DFT results

r2SCAN run on amorphous In-Zn-O with In:Zn = 1:3, O atom (neighbours Zn at 1.93 Å (which has 3 O), Zn at 2.00 Å (4 O), In at 2.09 Å (5 O), In at 2.13 Å (6 O); 2.77 Å from the defect) at an O vacancy holding one H (charge +1; as H on metal; the missing O was bonded to 2 In and 2 Zn; nearest metals Zn at 1.8 Å, Zn at 2.3 Å, In at 2.5 Å, In at 2.6 Å and Zn at 2.8 Å) (remark: not checked against measurements; a learned potential made the glass; without the cell's charged background, about 0.2 eV higher per unit of positive charge; with the core hole its sign may differ) finished: O 1s BE shift (initial state only) vs. mean O BE of the defect-free film = -0.34 eV, ΔE_B(O 1s, initial state) with respect to the same site in the defect-free cell = 0.27 eV